Ti₂FeH₂ (space group I4/mmm); DFT-LDA; heat of formation: -0.60 eV per atom